{"compound": "the second transition state in the aqueous cleavage of the Hf-N bond of Hf(OH)3-NHHf(OH)3 (a cluster model of the oxidised surface of a nitride of Hf) by F⁻", "system": "3 further explicit waters, etchant at 1 mol/L, a path on which the metal first binds the new group; at this point: Hf-N breaks", "method": "B3LYP-D4/C-PCM", "Hf–N(leaving group) distance [angstrom]": 3.433, "modulus of the imaginary frequency ωi [cm-1]": 85}
{"compound": "reactant complex of the gas-phase reaction Hf(N(CH3)2)3Cp + cyclo[OSiH2OSiH2] → Hf(OSiH2OSiH2N(CH3)2)(N(CH3)2)2Cp", "system": "singlet; second reactant: a molecular model of a siloxane ring of two Si; surface modeled: silica", "method": "ωB97X-D3(BJ)", "Hf-N bond length (bond that breaks during the reaction) [angstrom]": 2.28, "Hf–N Mayer BO (bond cleaved in the reaction)": 0.46, "Si-O bond length (bond that breaks during the reaction) [angstrom]": 1.70, "Si–O Mayer BO (bond cleaved in the reaction)": 1.03, "separation of the hafnium and oxygen atoms between which the reaction forms a bond [angstrom]": 3.77, "MBO(Hf–O) for the bond formed during the reaction": 0.02}
{"compound": "the second intermediate in the aqueous cleavage of the Hf-N bond of Hf(OH)3-NH2 (a cluster model of the oxidised surface of a nitride of Hf) by HF2⁻", "system": "3 further explicit waters, etchant at 1 mol/L, a path on which the metal first binds the new group; at this point: with the bond whole and a new group other than water on the metal", "method": "B3LYP-D4/C-PCM", "Hf–N(leaving group) distance [angstrom]": 2.412}
{"compound": "gas-phase reaction Hf(N(CH3)2)4 + cyclo[CH2SiH2CH2SiH2] → Hf(CH2SiH2CH2SiH2N(CH3)2)(N(CH3)2)3", "system": "second reactant: a molecular model of a carbosilane ring of two Si; surface modeled: a low-k organosilicate", "method": "ωB97X-D3(BJ)", "remark": "the new group bends back onto the metal, which a surface may not allow", "separation in the product of the hafnium and nitrogen atoms whose bond was cleaved [angstrom]": 2.58, "MBO of the broken Hf–N bond in the product": 0.20, "Hf–C internuclear separation for the product's new bond [angstrom]": 2.29, "Mayer bond order of the new Hf-C bond in the product": 0.94, "Si–N internuclear separation for the product's new bond [angstrom]": 1.77, "Mayer bond order of the new Si-N bond in the product": 0.90}